| formula | system | theory | remark | adsorption energy difference from the bare surface (positive if weaker) [eV] |
|---|---|---|---|---|
| CH3CH2O* on C6H6-precovered Mo(110), 1.7 C6H6 nm⁻² | periodic surface cell of 1.75 square nanometres | r²SCAN+rVV10//rev-vdW-DF2 | the same calculation in rev-vdW-DF2 missed its lab check on clean surfaces; the clean surface's cell may differ in width | 0.13 |
| H2 on Si-terminated Mo3Si(110) with 14.8 preadsorbed Si atoms per nm² | periodic surface cell of 1.35 square nanometres | r²SCAN+rVV10//rev-vdW-DF2 | the same calculation in rev-vdW-DF2 missed its lab check on clean surfaces; the layer has a lower arrangement that the search missed; it binds differently on the clean surface | 0.38 |
| SiH3N(CH3)2(ads) on NiSi(111) (Ni/Si-terminated, precovered with Cp at 1.9 × 10¹⁴ cm⁻²) | periodic surface cell of 1.54 square nanometres | r²SCAN+rVV10//rev-vdW-DF2 | the same calculation in rev-vdW-DF2 missed its lab check on clean surfaces; an adsorbed state may be short-lived; it may split as it lands; the clean surface's cell may differ in width | 0.53 |
| Ru(chd)(CO)3 adsorbed on Ru(10-15) precovered with 11.8 H per nm² | 1.69 nm² cell, chd: 1,3-cyclohexadiene | r²SCAN+rVV10//rev-vdW-DF2 | the same calculation in rev-vdW-DF2 missed its lab check on clean surfaces; an adsorbed state may be short-lived; it may split as it lands; it binds differently on the clean surface | 2.18 |
| CO2 adsorbed on Ir(211) precovered with 9.1 O per nm² | 1.09 nm² cell | r²SCAN+rVV10//rev-vdW-DF2 | the same calculation in rev-vdW-DF2 missed its lab check on clean surfaces; the layer has a lower arrangement that the search missed; the search may have missed a lower arrangement of the layer; it binds differently on the clean surface | 0.39 |
| adsorbed SiH3N(CH3)2 on the mixed Ru/Si-terminated (110) surface of CsCl-type RuSi with a precoverage of 12.3 O atoms per nm² | periodic surface cell of 0.97 square nanometres | RPBE//rev-vdW-DF2 | the same calculation in rev-vdW-DF2 missed its lab check on clean surfaces; the surface itself rearranges; the layer rearranges into a lower form than its reference; an adsorbed state may be short-lived; it may split as it lands; the search may have missed a lower arrangement of the layer; may include a further rebuilding of the surface; it binds differently on the clean surface | 1.14 |
| Al(N(CH3)2)3 adsorbed on Al/Ni-terminated NiAl(110) precovered with 3.0 (Cp) per nm² | periodic surface cell of 1.64 square nanometres | RPBE//rev-vdW-DF2 | the same calculation in rev-vdW-DF2 missed its lab check on clean surfaces; it binds differently on the clean surface | 1.27 |
| PtCl2(CO)2 adsorbed on a PtSi(011) slab (axes b < a < c), Si-terminated and precovered with 5.7 Cl per nm² | periodic surface cell of 1.58 square nanometres | r²SCAN+rVV10//rev-vdW-DF2 | the same calculation in rev-vdW-DF2 missed its lab check on clean surfaces; a pose with a barely broken bond is lower; an adsorbed state may be short-lived; it may split as it lands; the clean surface was searched harder than the layer; it binds differently on the clean surface | 1.55 |
| AlCl3 adsorbed on Al-terminated θ-CuAl2(001) precovered with 2.2 Me-amd per nm² | 1.83 nm² cell, Me-amd: N,N'-dimethylacetamidinate | rev-vdW-DF2 | this method missed its lab check on clean surfaces; the layer has a lower arrangement that the search missed; the clean surface's cell may differ in width | -0.42 |
| HCl/RhSi(011) (MnP-type, b < a < c setting, Si-terminated) with 8.8 Cl/nm² preadsorbed | periodic surface cell of 1.58 square nanometres | RPBE//rev-vdW-DF2 | the same calculation in rev-vdW-DF2 missed its lab check on clean surfaces; it binds differently on the clean surface | 0.64 |
| MoH2Cp2 adsorbed on Si-terminated tetragonal MoSi2(112) precovered with 3.0 (Cp) per nm² | 1.65 nm² cell | RPBE//rev-vdW-DF2 | the same calculation in rev-vdW-DF2 missed its lab check on clean surfaces; an adsorbed state may be short-lived; the search may have missed a lower arrangement of the layer; it binds differently on the clean surface | 1.41 |
| RhCl(PF3)2* on CH3-precovered Rh(211), 7.9 CH3 nm⁻² | periodic surface cell of 1.78 square nanometres | optB88-vdW//rev-vdW-DF2 | the same calculation in rev-vdW-DF2 missed its lab check on clean surfaces; the layer rearranges into a higher form than its reference, and a lower one may exist; a pose with a barely broken bond is lower; an adsorbed state may be short-lived; a bond is so stretched that an adsorbate may be little more than its pieces; it may split as it lands; the search may have missed a lower arrangement of the layer | 3.47 |